Computed values

LDA run on orthorhombic Ba₂SrCa in Pmmm, #47 finished: electronic DOS in a window of about ±0.2 eV centered on the Fermi energy = 1.129 states/eV per atom, average band velocity magnitude at EF = 3.298 10⁵ m/s
HSE06 run on trigonal In₃Al₃Sb₂As₄ in P3m1, #156, (112̄0) plane strained biaxially by -3%, remaining dimensions unchanged finished: average nearest-neighbour interatomic distance = 2.514 Å, min. Al–1NN distance = 2.402 Å, maximum first-shell Al–neighbour separation r_max = 2.602 Å
r²SCAN run on Hf2ZrTiO8 in Cmm2, +1.2% biaxial strain in the (001) plane finished: lowest zone-center optical phonon frequency (negative if imaginary) = 66.95 cm^-1, average ε∞ = 5.005, n∞ (orientational average) = 2.237
HSEsol run on tetragonal Cs₂KMoBr₄F₂ in I4/mmm, #139 finished: V/N = 30.4 Å³/atom